Computed values

formula & space group & case & functional & result \\
\hline
CuInAl$_4$S$_8$ & F$\bar{4}$3m & - & r²SCAN & calculated bandgap energy 1.0 eV \\
TaNiB & Cmcm & - & r²SCAN & net spin moment 0.0 μB/atom \\
HgCdTe2 & P-4m2 & interstitial B & r²SCAN+rVV10 & relaxation volume of one B interstitial 1.9 Å3; difference in total cell magnetic moment (with minus without one interstitial B atom) 0.00 μ_B \\
Te$_2$SO$_7$ & Pmn2$_1$ & - & HSE06 & calculated bandgap energy 5.0 eV \\